{"formula": "Zn2O2F4", "sg": "C2/m, no. 12", "xc": "r2SCAN+rVV10", "shear modulus μ [GPa]": 15.6, "Young's modulus E [GPa]": 40.5, "Poisson ratio (ν)": 0.30, "crystallographic density D_x [g/cm³]": 3.94, "inverse volume compressibility [GPa]": 24.6, "universal anisotropy": 4.5}
{"formula": "Mg2Pd8Ga", "sg": "C2/m", "xc": "r2SCAN", "DOS(E_F) [per eV per atom]": 0.30}